{"compound": "hydroxylated m-ZrO₂(1̄11) with 4.5 bridging OH/nm²", "system": "reaction MoCp2H2 → MoH(C5H5)2* + H* (MoCp2H2 = bis(cyclopentadienyl)dihydridomolybdenum), supercell area of 1.33 nm²", "method": "r2SCAN+rVV10", "QTAIM charge of the reacting Zr atom at the transition state [e]": 2.62, "QTAIM charge of the reacting O atom at the transition state [e]": -1.26, "QTAIM charge of the reacting Mo atom at the transition state [e]": 1.47, "QTAIM charge of the reacting H atom at the transition state [e]": -0.52}